DFT results

At the r²SCAN+rVV10 level, a film of cubic Mo₃Ga(110) on CaFe2O4-type SrY₂O₄(001) shows a shortest interatomic distance across the interface of 1.97 Å and an interface dipole of 1.93 eV.
According to r²SCAN+rVV10, a film of cubic FeCo(110) on trigonal Si₃N₄(101̄0) has a shortest interatomic distance across the interface of 1.95 Å and an interface dipole of 0.32 eV.
At the r²SCAN+rVV10 level, a film of hexagonal NdGa₂(0001) on ferroelectric orthorhombic ZrO₂(100) shows a shortest interatomic distance across the interface of 2.24 Å and an interface dipole of -0.39 eV.
According to r²SCAN+rVV10, a film of cubic TaN(100) on tetragonal ZrO₂(001) has a shortest interatomic distance across the interface of 2.06 Å and an interface dipole of -1.19 eV.
At the r²SCAN+rVV10 level, a film of L12 VIr₃(110) on perovskite YCrO₃(100) shows a shortest interatomic distance across the interface of 1.80 Å and an interface dipole of 0.04 eV.
At the r²SCAN+rVV10 level, a film of α-V₂C(010) on orthorhombic Si₂N₂O(010) shows a shortest interatomic distance across the interface of 1.84 Å and an interface dipole of -0.52 eV.
According to r²SCAN+rVV10, a film of hexagonal Zn(0001) on monoclinic LaTaO₄(001) has a shortest interatomic distance across the interface of 2.04 Å and an interface dipole of 1.51 eV.
According to r²SCAN+rVV10, a film of NaCl-type ThGe(100) on monoclinic MgWO₄(010) has a shortest interatomic distance across the interface of 2.51 Å and an interface dipole of 0.38 eV.
At the r²SCAN+rVV10 level, a film of cubic RuAl(110) on orthorhombic InOF(101) shows a shortest interatomic distance across the interface of 1.86 Å and an interface dipole of -0.19 eV.
At the r²SCAN+rVV10 level, Fm-3m Au(100) on P21/c NdSe2(100) shows a shortest interatomic distance across the interface of 2.70 Å and an interface dipole of 0.41 eV.
At the r²SCAN+rVV10 level, a film of cubic TaIr₃(100) on cubic Hg₃S₂Cl₂(100) shows a shortest interatomic distance across the interface of 2.35 Å and an interface dipole of 0.11 eV.
At the r²SCAN+rVV10 level, P42/mnm RuO2(100) on F-43m TmNiSb(110) shows a shortest interatomic distance across the interface of 1.84 Å and an interface dipole of 1.93 eV.